First-principles data

hydrogen-passivated silicon (110) surface outside the reaction site, reaction Si2H6(g) → Si2H5* + H* (dissociative adsorption; Si2H5 goes to the Ge atom and H to the Si atom) at two bonded surface atoms (bare Si and bare Ge), 1.25 nm² cell by HSE06-D3(BJ)//r2SCAN+rVV10 with a ωB97M-V cluster correction (remark: r2SCAN+rVV10 missed its lab check on barriers) → Ea (relative to the adsorbed state) 0.49 eV, ΔE‡ measured from the infinitely separated reactants -0.05 eV, reverse reaction barrier 2.18 eV, energetic span of the reaction path (largest rise from any state to a later one) 0.49 eV
α-cristobalite SiO2(101) with 4.9 single silanols per nm², reaction O-HfBr3* + NH3 → O-HfBr2(NH2)* + HBr (co-reactant's ligand exchange; following O-H* + HfBr4 → O-HfBr3* + HBr; the grafted Hf is bonded to one O and one OH of the surface), 1.63 nm² cell by r2SCAN+rVV10 (remark: this method missed its lab check on barriers) → Ea (relative to the adsorbed state) 1.88 eV, ΔE‡ measured from the infinitely separated reactants 0.64 eV, Eb,rev referenced to the adsorbed products 0.26 eV, overall activation energy, largest rise from any state to a later one, with desorption included 2.17 eV
otherwise hydrogen-covered silicon (001)-(2×1) surface, reaction Br* + H* → HBr(g) (recombinative desorption) at the two atoms of one dimer (Si-Br and Si-H), 2.36 nm² cell by rev-vdW-DF2//r2SCAN+rVV10 (remark: r2SCAN+rVV10 missed its lab check on barriers; a lower path may exist) → activation barrier 2.79 eV, Eb,rev referenced to the adsorbed products 0.24 eV, overall activation energy, largest rise from any state to a later one, with desorption included 2.89 eV
β-Si3N4(0001) with 6.0 OH and 6.0 NH per nm², etch step (*N)2(*NH)SiF + H2O(g) → (*N)2SiF(OH)···*NH2 (H2O adding across the Si-N back bond (to *NH)), 1.50 nm² cell by r2SCAN+rVV10 (remark: this method missed its lab check on barriers; the surface is metastable, as it has a lower form) → forward barrier from the adsorbed state 1.86 eV, transition-state energy minus the sum of the isolated reactant energies 1.24 eV, activation energy of the reverse reaction 0.70 eV